Calculated properties

GaIn4BN6 (space group P3); SevenNet-l3i5+D3(BJ) (machine-learned potential); elastic stiffness c44: 56.71 GPa; polycrystalline Poisson's ratio ν (Hill average): 0.317; longitudinal sound velocity vl (polycrystalline): 5.894 km/s; aggregate shear-wave velocity VS: 3.048 km/s; Debye temperature from elastic constants: 431.9 K
ordered Sn0.5Ge0.5Te (space group P4/mmm); GGA-PBEsol; elastic stiffness c44: 20.82 GPa; polycrystalline Poisson's ratio ν (Hill average): 0.216; longitudinal sound velocity vl (polycrystalline): 3.925 km/s; aggregate shear-wave velocity VS: 2.362 km/s; Debye temperature from elastic constants: 254.9 K
Al4Ta2Sc (space group I4/mmm); PET-MAD-S 1.6 (machine-learned potential); elastic stiffness c44: 77.30 GPa; polycrystalline Poisson's ratio ν (Hill average): 0.215; longitudinal sound velocity vl (polycrystalline): 5.693 km/s; aggregate shear-wave velocity VS: 3.429 km/s; Debye temperature from elastic constants: 434.8 K
MoZr2Si2 (space group P4/mbm); PET-OMAD-S (machine-learned potential); elastic stiffness c44: 116.5 GPa; polycrystalline Poisson's ratio ν (Hill average): 0.246; longitudinal sound velocity vl (polycrystalline): 6.529 km/s; aggregate shear-wave velocity VS: 3.787 km/s; Debye temperature from elastic constants: 489.5 K
BaPdRuGe2 (space group I-4m2); MACE-MPA-0 (machine-learned potential); elastic stiffness c44: 38.85 GPa; polycrystalline Poisson's ratio ν (Hill average): 0.299; longitudinal sound velocity vl (polycrystalline): 3.800 km/s; aggregate shear-wave velocity VS: 2.034 km/s; Debye temperature from elastic constants: 240.6 K
Sc3As2S (space group P6_3/mmc); PET-OMat-S (machine-learned potential); elastic stiffness c44: 63.35 GPa; polycrystalline Poisson's ratio ν (Hill average): 0.247; longitudinal sound velocity vl (polycrystalline): 5.957 km/s; aggregate shear-wave velocity VS: 3.453 km/s; Debye temperature from elastic constants: 420.6 K
Zn3SeTe2 (space group I-4m2); Stillinger-Weber (force field); elastic stiffness c44: 31.36 GPa; polycrystalline Poisson's ratio ν (Hill average): 0.320; longitudinal sound velocity vl (polycrystalline): 4.310 km/s; aggregate shear-wave velocity VS: 2.216 km/s; Debye temperature from elastic constants: 247.8 K
Sn3Pt12Cr (space group P4/mmm); SevenNet-l3i5 (machine-learned potential); elastic stiffness c44: 45.13 GPa; polycrystalline Poisson's ratio ν (Hill average): 0.393; longitudinal sound velocity vl (polycrystalline): 3.919 km/s; aggregate shear-wave velocity VS: 1.643 km/s; Debye temperature from elastic constants: 217.8 K